Calculated properties

Q: What does r2SCAN+rVV10 give for LaInBr (space group R-3m, #166)?
A: The formation energy is -1.4 eV/atom.

Task: estimate the DFT-r2SCAN result for LaAuGa2Al (space group Imm2, #44).
Answer: formation energy -0.7 eV/atom

Q: What does r2SCAN+rVV10 give for K3Th2PuSe6 (space group C2/m)?
A: The formation energy is -1.8 eV/atom.

Task: estimate the DFT-r2SCAN result for Pt3Al2 (space group I4/mmm, #139).
Answer: formation energy -0.9 eV/atom

Q: What does r2SCAN+rVV10 give for Rb2PbBr3Cl (space group Immm)?
A: The formation energy is -1.6 eV/atom.

Task: estimate the r2SCAN+rVV10 result for C9H8INO2S (space group P-1, #2).
Answer: formation energy -0.1 eV/atom

Task: estimate the r2SCAN+rVV10 result for Rb2CuVSe4 (space group Fddd, #70).
Answer: formation energy -1.1 eV/atom

Q: What does r2SCAN+rVV10 give for LaAuBi (space group C2/m)?
A: The formation energy is -0.9 eV/atom.